Computed values

Calculations on N2H4 adsorbed on Rh(111) precovered with 1.3 hfac per nm² (1.57 nm² cell, hfac: hexafluoroacetylacetonate) with rev-vdW-DF2 (remark: this method missed its lab check on clean surfaces) yield an adsorption energy E_ads (negative = bound) of -2.16 eV.

Calculations on NO adsorbed on Ru(0001) already carrying 2.9 PF3 adsorbates per square nanometre (supercell area of 1.02 nm²) with rev-vdW-DF2 (remark: this method missed its lab check on clean surfaces) yield an adsorption energy E_ads (negative = bound) of -2.83 eV and an adsorption energy difference from the bare surface (positive if weaker) of 0.04 eV.

With RPBE//rev-vdW-DF2, we obtain for AlClF2 adsorbed on Al-terminated Ni2Al3(10-11) (remark: the same calculation in rev-vdW-DF2 missed its lab check) an adsorption energy E_ads (negative = bound) of -2.01 eV and a formation energy referenced to solid Al and gas-phase HCl, HF and H2 of -5.32 eV.

Calculations on SiH4/CoSi2(111) (Si-terminated) with 4.0 Cp/nm² preadsorbed (supercell area of 1.49 nm²) with RPBE//rev-vdW-DF2 (remark: the same calculation in rev-vdW-DF2 missed its lab check on clean surfaces; the layer has a lower arrangement that the search missed) yield an adsorption energy E_ads (negative = bound) of 0.17 eV.

With rev-vdW-DF2, we obtain for CH3 on the Al-terminated RuAl(100) surface with a precoverage of 2.5 EtCp per nm² (supercell area of 1.61 nm²) (remark: this method missed its lab check on clean surfaces; the layer rearranges into a higher form than its reference, and a lower one may exist; the search may have missed a lower arrangement of the layer) an adsorption energy E_ads (negative = bound) of -2.03 eV.

With rev-vdW-DF2//r²SCAN+rVV10, we obtain for C2H6 adsorbed on amorphous HfO2 with 6.7 F per nm² (adsorbed as the whole molecule, 0.84 per square nanometre) (remark: not checked against measurements; one small patch, and a learned potential made the glass; the surface is metastable, as it has a lower form) an adsorption energy (negative if bound) of -0.37 eV.